compound  system  theory  remark  specific resistance added to the clean boundary's [fΩ m²]  specific resistance [fΩ m²]  mean electron reflection probability [%]  Landauer conductance per area [×10¹⁵ S/m²]
manganese at the symmetric [1-10] tilt boundary Σ3 (112) of fcc copper  solute in place of Cu, solute density per area 1.6 nm⁻²  r2SCAN + Landauer transport  this method missed its lab check on pure metals' clean boundaries; the functionals differ widely on the added resistance; what a magnetic solute adds depends strongly on the functional; may not be converged  0.041  0.146  14.2  0.9674
manganese substituted for silicon at the (011) twin boundary in MnP-structured NiSi  GB solute coverage = 1.51 atoms nm⁻²  PBEsol + Landauer transport  the same calculation in r2SCAN missed its lab check on pure metals' clean boundaries; the solute hardly binds there; the solute's site lies off the boundary plane; what a magnetic solute adds depends strongly on the functional; may not be converged  0.39  2.17  55.2  0.2550
O at the Σ5 (310)[001] symmetric tilt grain boundary in bcc W  interstitial, 6.3 solute atoms per nm²  PBEsol + Landauer transport  the same calculation in r2SCAN missed its lab check on pure metals' clean boundaries; the solute changed the boundary's structure; may not be converged  0.76  1.79  63.0  0.3520